First-principles data

crystal	space group	functional	small-sphere absorption in water over the 400–700 nm range [μm²/μm³]	small-sphere absorption in water over the 700–1350 nm range [μm²/μm³]
monoclinic AgAuTe4 (silver gold telluride)	P2/c, #13	r2SCAN+rVV10	17	3.6